Calculated properties

Sc4Ba3O9 (R-3m, rhombohedral), Zr_Sc center, site 6c at 0 0 0.16 by r2SCAN with HSE06 band edges -> number of unpaired spins in charge state +1 0.00, number of unpaired spins in charge state 0 1, number of unpaired spins in charge state -1 2